Computed values

harmonic transition-state theory on RPBE//rev-vdW-DF2 gives the dissociation of adsorbed CH₃OH into adsorbed CH₃O and H on Ni(111) a log10 of the forward rate constant in s⁻¹ (200 °C) of 3.8, a log10 of the forward rate constant in s⁻¹ (300 °C) of 5.4, a log10 of the forward rate constant in s⁻¹ (400 °C) of 6.6, a log10 of the backward rate constant in s⁻¹ (300 °C, per site at unit coverages) of 3.0 and a log10 of the reaction probability per collision from the gas (300 °C) of -10.9.

PBE0-D3(BJ)//ωB97X-D3(BJ) predicts that the gas-phase dissociation MeN=CH2 → CH2NCH2 + H (parent molecule: N-methylmethanimine) (remark: not checked against measurements) has a bond dissociation energy at 0 K of 3.53 eV.

transition-state theory on rev-vdW-DF2//r2SCAN+rVV10 predicts that the reaction Si-H* + hexyne → Si-(hexyne·H)* (hexyne = 3-hexyne) on Si(100)-(2×1), with one H on each dimer atom (1.18 nm² cell, gas at 10 Pa) (remark: this method missed its lab check on sticking probabilities; a higher saddle may lie on the way; an unconfirmed saddle) has a log10 of the net rate per site in s⁻¹, ignoring competing reactions (150 °C) of -9.4, a log10 of the net rate per site in s⁻¹, ignoring competing reactions (250 °C) of -7.8, a log10 of the net rate per site in s⁻¹, ignoring competing reactions (350 °C) of -6.6 and a log10 of the net rate per site in s⁻¹, ignoring competing reactions (450 °C) of -5.8.

a collision-limit estimate on r2SCAN-D4//PBE0-D3(BJ) predicts that the gas-phase reaction Ir(dmamp)3 → Ir(dmamp)2 + dmamp (dmamp: 1-dimethylamino-2-methyl-2-propoxo) (remark: not checked against measurements; the functionals disagree widely) has a log10 of an upper bound on the high-pressure rate constant in s⁻¹ (200 °C) of 4.8, a log10 of an upper bound on the high-pressure rate constant in s⁻¹ (300 °C) of 7.9 and a log10 of an upper bound on the high-pressure rate constant in s⁻¹ (400 °C) of 10.1.

r²SCAN predicts that a vacancy of Hf next to a vacancy of O in HfZrO4 (Pc) (polar orthorhombic phase, Hf and Zr in alternate (001) planes, charge -2, on the O site with 2 Hf at 2.04 to 2.13 Å and 1 Zr at 2.17 Å) (remark: such values missed their lab check, which had only other elements; the frozen core may make Hf's shifts 10 to 20% too large) has an initial-state Hf 4f binding-energy shift from the perfect crystal (one atom 3.1 Å from the defect's centre) of -0.18 eV.

PBE0-D3(BJ)//ωB97X-D3(BJ) predicts that the gas-phase dissociation CoCl2(tmeda) → CoCl(tmeda) + Cl (tmeda: tetramethylethylenediamine) (remark: not checked against measurements) has a bond dissociation energy at 0 K of 4.35 eV.

r2SCAN+rVV10 predicts that wurtzite AlN with 16.7% Lu on the cation sublattice (+2% biaxially strained (0001) film, disorder represented by a single Al₄₀Lu₈N₄₈ SQS, concerted polarization flip through the flat-layered hexagonal structure) has a mean travel of the anions relative to the cations of 1.046 Å and an effective charge of an anion over its travel of -3.04 e.

r²SCAN predicts that a Ga atom (bonded to 4 O; 3.84 Å from the defect) at an O vacancy holding one H (charge -1; as H on metal; the missing O was bonded to 1 In and 2 Ga; nearest metals In at 1.6 Å, Ga at 1.7 Å, Ga at 2.0 Å, Zn at 3.4 Å and In at 3.8 Å) in In-Ga-Zn oxide (amorphous, 1:2:1 metal atomic ratio) (remark: such values missed their lab check; a learned potential made the glass; metals trap two of the electrons, and in HSE06 such forms are almost never as stable as charge +1) has a quadrupole coupling C_Q of ⁷¹Ga of 19.0 MHz and a field-gradient asymmetry η of 0.57.

RPBE on rescaled r2SCAN geometries predicts that a free-standing 1.84 nm thick (010) film of NiSi (Pnma) (11 atomic layers, with 3.5 F atoms/nm² adsorbed in an ordered layer on the top face, 300 K, current along [001]) (remark: not checked against measurements) has a ballistic conductance per width (Fermi level shifted by -0.2 eV) of 8.94 G₀/nm, a ballistic conductance per width (Fermi level shifted by -0.1 eV) of 8.44 G₀/nm, a ballistic conductance per width (Fermi level shifted by +0.1 eV) of 7.94 G₀/nm and a ballistic conductance per width (Fermi level shifted by +0.2 eV) of 7.76 G₀/nm.

GGA-PBEsol gives polar orthorhombic (Pca21) ZrO2 with Gd on 6.25% of the cation sites and F on 3.12% of the anion sites (stress-free, one quasi-random Zr30Gd2O62F2 cell, uniform polarization reversal through the tetragonal structure) (remark: the same calculation in r2SCAN+rVV10 missed its lab check; real films switch at far lower fields) an intrinsic coercive field from the path's steepest slope (forward) of 8.9 MV/cm and an intrinsic coercive field from the path's steepest slope (backward) of 8.8 MV/cm.

LAK on r2SCAN geometries gives a Ga atom (bonded to 4 O; 3.38 Å from the defect) at interstitial H (charge -1; as H on metal; nearest metals Zn at 1.7 Å, Zn at 1.8 Å, Ga at 2.5 Å, Zn at 3.1 Å and Ga at 3.3 Å) in amorphous GaZnO_x (Ga/Zn = 1/1) (remark: such values missed their lab check; a learned potential made the glass; usually not the lowest form at this charge) a quadrupole coupling C_Q of ⁷¹Ga of -16.6 MHz.

GGA-PBEsol gives Al-doped polar orthorhombic HfO₂ (Pca2₁) with Al on 6.25% of cation sites and charge-compensating vacancies on 1.56% of O sites ((001) thin film, in-plane biaxial strain +2%, one Hf₃₀Al₂O₆₃ quasirandom supercell, homogeneous ferroelectric switching along the Pbcm path in which O²⁻ penetrates the cation planes) (remark: not checked against measurements) a switching barrier of 175.8 meV per formula unit, an energy of the reversed state relative to the start, with the dopants left in place of 11.1 meV per formula unit and a spontaneous polarization (half the charge switched along c) of 74.9 μC/cm².

B2GP-PLYP-D3(BJ)//ωB97X-D3(BJ) predicts that the gas-phase ion-pair formation e⁻ + Mo(EtCp) → Mo⁺ + EtCp⁻ + e⁻ (remark: not checked against measurements) has a thermochemical threshold energy at 0 K of 7.65 eV.

scalar-relativistic PBE0 predicts that an isolated neutral Ti–Hg atom pair (energies in the center-of-mass system, classical scattering by the repulsive branch of the lowest state identified) (remark: not checked against measurements) has a momentum-transfer cross section (at 100 eV) of 4.61 Å², a momentum-transfer cross section (at 300 eV) of 2.86 Å², a momentum-transfer cross section (at 1000 eV) of 1.59 Å² and a momentum-transfer cross section (at 3000 eV) of 0.852 Å².

DD-PBE0 + transition-state theory with r2SCAN prefactors gives interstitial H in amorphous Ga-Zn oxide (Ga:Zn = 2:1) (168-atom sample no. 7) (remark: a learned potential made the glass; the activation energy is too high, to judge by measurements) a log10 of the defect's diffusivity in cm²/s (charge +1, at 100 °C) of -17.7, a log10 of the defect's diffusivity in cm²/s (charge +1, at 200 °C) of -14.4, a log10 of the defect's diffusivity in cm²/s (charge +1, at 300 °C) of -12.2 and a log10 of the defect's diffusivity in cm²/s (charge +1, at 400 °C) of -10.6.

r²SCAN predicts that solute hydrogen at the asymmetric Σ75 (3 4̄ 0)/(2 1̄1 10) interface between two body-centred cubic molybdenum grains misoriented by 52.2° (minimum-energy arrangement found, solute density 5.37 atoms nm⁻²) (remark: not checked against measurements; a lower structure may exist) has a segregation energy from its most stable site in bulk Mo (negative if bound) (mean per solute atom) of -0.85 eV.

optB88-vdW//rev-vdW-DF2 gives the reaction NO* → N* + O* on Si-terminated Mo3Si(110) (remark: the same calculation in rev-vdW-DF2 missed its lab check; the saddle has no imaginary mode on a rigid slab) an activation barrier from the adsorbed reactant of 0.26 eV.

LAK on r2SCAN geometries predicts that a Ga atom (neighbours O at 1.85, 1.88 and 1.90 Å; nearest metal In at 3.06 Å; 2.57 Å from the defect) with the most spin in its sphere at an O vacancy holding one H (charge 0; as H on metal; the missing O was bonded to 2 In, 1 Ga and 1 Zn; nearest metals In at 1.9 Å, Zn at 2.0 Å, Ga at 2.6 Å, In at 2.6 Å and Zn at 3.0 Å) in In-Ga-Zn oxide (amorphous, 1:3:6 metal atomic ratio) (remark: not checked against measurements; a learned potential made the glass; the isotropic part lacks core polarization; this form is never the stable one in HSE06) has an isotropic ⁶⁹Ga hyperfine coupling of 2738 MHz, a principal ⁶⁹Ga hyperfine value (smallest in size) of 2658 MHz, a principal ⁶⁹Ga hyperfine value (middle in size) of 2661 MHz and a principal ⁶⁹Ga hyperfine value (largest in size) of 2895 MHz.

RPBE//rev-vdW-DF2 predicts that the reaction of adsorbed WCl with adsorbed H to give adsorbed W and adsorbed HCl on the Si-terminated (112) surface of tetragonal WSi₂ (remark: only an estimate, as no saddle converged; the top lies below the separated reactants or products) has an activation barrier from the separately adsorbed reactants of 2.80 eV.

r²SCAN gives an O atom (bonded to 4 In; 2.94 Å from the defect) at interstitial H (charge -1; as a hydroxyl; nearest metals In at 2.7 Å, In at 2.7 Å, In at 2.7 Å, In at 2.8 Å and In at 2.9 Å) in amorphous InGaO_x (In/Ga = 3/1) (remark: such values missed their lab check; a learned potential made the glass; it may ionize in a larger cell; metals trap two of the electrons, and in HSE06 such forms are almost never as stable as charge +1) a quadrupole coupling C_Q of ¹⁷O of 3.01 MHz and a field-gradient asymmetry η of 0.33.

HSE06-D3(BJ)//r2SCAN+rVV10 with a ωB97M-V cluster correction gives the etch step (*Ge)2(*GeH)GeF + H2O(g) → (*Ge)(*GeH)GeF(OH) + *GeH (H2O breaking the Ge-Ge back bond) on H-Ge(100) surface (2×1, 1 H on each dimer atom) (lateral cell size: 1.28 nm²) (remark: r2SCAN+rVV10 missed its lab check on barriers) an activation barrier (from the adsorbed state) of 1.81 eV, a transition-state energy (relative to the separated reactants) of 1.39 eV and a reverse barrier of 1.01 eV.

GGA-PBEsol predicts that perovskite BaTiO3 ((110) film at +2% biaxial strain, space group Cm) (remark: not checked against measurements) has a lowest zone-center optical phonon (20-atom cell, no LO-TO splitting) of 86 cm-1 and a highest zone-center optical phonon (20-atom cell, no LO-TO splitting) of 760 cm-1.

CCSD(T)//ωB97X-D3(BJ) gives the BCl₂(NH₃) + Cl⁻ channel of DEA to gaseous BCl₃(NH₃) (remark: not checked against measurements) a thermochemical threshold energy at 0 K of 1.45 eV.

PBE0-D3(BJ)/SMD//B3LYP-D4 with no outer waters predicts that the aqueous conversion of [Ga(C6H6O7)(H2O)4]⁺ (octahedral, singlet, ligand bound by 1 alcohol O and 1 carboxyl O, protonated at carboxyl O ×2) to [Ga(C6H6O7)(H2O)3]⁺ (octahedral, singlet, ligand bound by 1 alcohol OH and 2 carboxyl O, protonated at carboxyl O and coordinated alcohol O) (balanced by liquid water; ligand, in any protonation state: citrate) (remark: not checked against measurements) has a standard Gibbs energy change at 25 °C of 0.1 kJ/mol.

r2SCAN+rVV10 gives Hf₀.₅Zr₀.₅O₂ in the tetragonal P42/nmc structure with Mg replacing 3.12% of the cations, charge-balanced by vacancies on 1.56% of the O sites (on a (001) polar-phase template at -3% epitaxial strain, in its own energetically favored orientation, one Zr₁₆Hf₁₅MgO₆₃ quasirandom configuration) (remark: this method missed its lab check) an energy relative to the polar Pca21 film of 4.0 meV per formula unit.

rev-vdW-DF2 predicts that RuO₃ on N-precovered Ru(0001) (5.9 N/nm²) (periodic surface cell of 1.02 square nanometres) has a net Bader charge on the adsorbate of -0.83 e, a work function change on adsorption of 0.29 eV and a highest harmonic wavenumber of the adsorbate of 939 cm-1.

r2SCAN+rVV10 gives an M-phase (P21/c) ZrO₂ (110) film with 16 layers of metal ions and vacuum on both sides (clean slab) (remark: not checked against measurements) an effective coordination number in cation layer 7 (counted from the surface, mean of both faces) of 6.7 and an effective coordination number in cation layer 8 (counted from the surface, mean of both faces) of 6.7.

rev-vdW-DF2//r2SCAN+rVV10 predicts that MoCl5 adsorbed on a full inhibitor layer of acetic acid (bound by AcOH + OH* → C2H3O2* + H2O; 5.7 per nm²) on (0001) surface of wurtzite CoO bearing 5.7 bridging OH groups per square nanometre, representing cobalt native oxide (1.40 nm² periodic slab model) (remark: not checked against measurements; its electronic state is in doubt; the adsorbed precursor is ionized, so this holds only at about one per cell; this method nearly closes the oxide's gap) has a molecular adsorption energy (negative if bound) of -0.93 eV.

LAK on r2SCAN geometries gives an O atom (bonded to 1 In, 1 Ga and 1 Zn at 1.79 to 2.14 Å) in amorphous InGaZnO₄ with a low mass density of 5.53 g cm⁻³ (defect-free, melt-quenched sample 8) (remark: such values missed their lab check; a learned potential made the glass) a quadrupole coupling C_Q of ¹⁷O of 4.96 MHz.

B3LYP-D4/C-PCM gives the second transition state in the aqueous cleavage of the Si-C bond of Si(OH)3-C≡CH (a cluster model of a low-k film, as made or after a plasma) by F⁻ (3 further explicit waters, etchant at 1 mol/L, associative path; at this point: Si-C breaks) a Si-C distance (bond to the leaving group) of 2.643 Å and a magnitude of the imaginary frequency of 158 cm-1.

r2SCAN ΔSCF on r2SCAN+rVV10 geometries predicts that a surface O atom (bonded to H and Zn, and to Sn of the adsorbate; donating an H bond to O; 0.5 Å above the adsorbate-free surface's top heavy atom) beside the adsorbed product of the step O-H* + Sn(NMe2)4 → O-Sn(NMe2)3* + HNMe2 on ZnO(0001) (wurtzite, hydroxylated, 5.6 bridging OH/nm²) (θ = 0.92 nm⁻²) (remark: its lab check passed, but had no case like this; the slab has an unscreened polarization field; the slab's own field lowers the top's lines by roughly 0.2 eV against the substrate's; the product may have lower forms) has a core-level O 1s binding energy (from the vacuum level of the adsorbate-free surface, calibrated to one measured line) of 534.52 eV, a core-level O 1s binding-energy shift (relative to the substrate's own line) of 1.25 eV and an initial-state part of the O 1s shift (relative to the substrate's own line) of 0.41 eV.

r2SCAN with HSE06 band edges predicts that a N_O center in ferroelectric orthorhombic HfO₂ (lattice site of multiplicity 4 and Wyckoff letter a, bonded to 3 Hf and 1 O, bond lengths averaging 2.21 Å) (remark: a further charge may be stable; this method missed its lab check) has a lowest stable charge of -1 e.